DFT results

Q: What does r2SCAN meta-GGA give for the (001) facet of cubic Sr$_{8}$N$_{4}$O (space group F-43m) (10.8 Å film)?
A: The surface energy σ is 0.48 J/m².

Task: estimate the optPBE-vdW result for the (100) facet of tetragonal Na$_{5}$BrI$_{4}$ (space group I4/mmm) (9.0 Å film).
Answer: conduction band minimum below the vacuum level 2.80 eV